First-principles data

vitreous ZrO2, reaction Zr-O + NH3 → Zr-NH2 + H-O of one molecule with one Zr-O bond, local geometry of one bond selected for a low transition state: length 2.02 Å, Zr–O–Zr angles involving it 130° and 132°, 6 O nearest neighbours at the attacked Zr, 3 Zr at the leaving O by rev-vdW-DF2 on r²SCAN+rVV10 geometries (remark: barely checked against measurements; a learned potential made the glass; other bonds change too; probably about 0.2 eV too low, to judge by coupled cluster on molecules; the search is unsure in glasses with a metal; includes the molecule's move from another atom, where it may react more easily; the attacked bond doesn't fully break) => activation barrier (from the molecule's lowest state beside the bond) 0.73 eV
amorphous-phase In2O3, hydroxyl's O at interstitial H (charge -1; with two electrons trapped on metals) by HSE06 ΔSCF on r²SCAN geometries (remark: a learned potential made the glass; most sites may ionize in a larger cell; some sites aren't minima in HSE06; most sites include a lasting rearrangement of the glass; most sites are probably less stable than at charge +1) => scatter (1σ) of the core-level O 1s binding-energy shift (over 16 sites) 0.26 eV
antipolar orthorhombic (Pbca) HfO2 with Fe on 6.25% of the cation sites and compensating vacancies on 1.56% of the O sites, stress-free, one quasi-random Hf30Fe2O63 cell by r²SCAN+rVV10 (remark: not checked against measurements) => energy relative to the polar Pca21 phase -13.6 meV per formula unit
glassy SiO2 of low density, one HF molecule by r²SCAN+rVV10 (remark: not checked against measurements; the glass is a bond-switching model) => solution energy at the lowest site (from the free gas, negative if bound, median over 5 cells) -0.48 eV, solution energy at the lowest site with zero-point energy (from the free gas, negative if bound, median over 5 cells) -0.41 eV
reaction EtCpH* → (EtCp)* + H* on Co/Si-terminated CoSi2(110), EtCpH: 1-ethylcyclopentadiene by harmonic transition-state theory on optB88-vdW//rev-vdW-DF2 (remark: the same calculation in rev-vdW-DF2 missed its lab check on barriers) => log10 of the forward rate constant in s⁻¹ (200 °C) 5.3, log10 of the forward rate constant in s⁻¹ (300 °C) 6.7, log10 of the forward rate constant in s⁻¹ (400 °C) 7.7, log10 of the backward rate constant in s⁻¹ (300 °C, per site at unit coverages) 7.2, log10 of the reaction probability per collision from the gas (300 °C) -0.1
indium arsenide (space group #216), shear displacement of 1/6[11-2] across the (111) slip plane, glide set, 3% tensile strain normal to the slip plane, including the work done against the constant normal stress by LDA on r²SCAN geometries (remark: not checked against measurements) => unstable stacking fault energy (relaxed only along the normal) 992 mJ/m², fault energy after the whole slip (relaxed only along the normal) 34.7 mJ/m²
beta-silicon nitride, H_i-B_Si pair, total spin moment of 0 μB in the 0 charge state and 1 μB in the -1 charge state, with a metastable structure in the -1 charge state by DFT (r2SCAN) (remark: it has rearranged away from the named sites; one charge is never the lowest (negative U); this method missed its lab check) => transition level above valence band (0/-1) 4.46 eV, transition level below conduction band (0/-1) 0.53 eV
pseudomorphic Os on Ir(100), 1 monolayer by r²SCAN+rVV10 => work function 5.62 eV, shortest distance from the first layer to substrate Ir 2.62 Å, Bader charge per atom of the first layer 0.08 e, magnitude of the top layer's Hirshfeld spin moment per atom 0.00 μB, top layer's d-band centre relative to the Fermi level -1.65 eV
bond scission of adsorbed CH3CCH that gives CH2CCH* and H* on copper (111) by rev-vdW-DF2 (remark: not checked against measurements) => reaction energy (each species adsorbed separately) 0.76 eV
4H-SiC (space group P63mc), Si on C's site next to interstitial H, 4H polytype, charge +1, Cs symmetry, local vibrational mode: the 3rd highest of 3, mostly of atoms other than the defect's H, in a phonon gap by DFT (r2SCAN) (remark: its lab check passed, but had no case like this) => isotope shift of the harmonic wavenumber (D in place of the defect's H) -5.0 cm-1, harmonic H/D wavenumber ratio (D in place of the defect's H) 1.007, isotope shift of the harmonic wavenumber (³⁰Si in place of ²⁸Si at a Si 1.48 Å from the defect's H) -8.4 cm-1
electron-attachment-induced fragmentation of an isolated (AlH3)2 cluster into AlH3⁻ and AlH3 by CCSD(T)//ωB97X-D3(BJ) (remark: not checked against measurements) => thermochemical threshold energy at 0 K 1.08 eV
Mo(NH3)Br on Mo/N-terminated β-Mo2N(001) by rev-vdW-DF2 => shortest bond from adsorbate Mo to surface Mo 2.47 Å, shortest bond from adsorbate Br to surface Mo 2.67 Å, Mo-Br bond length within the adsorbate 2.67 Å, Mo-N bond length within the adsorbate 2.25 Å, N-H bond length within the adsorbate 1.02 Å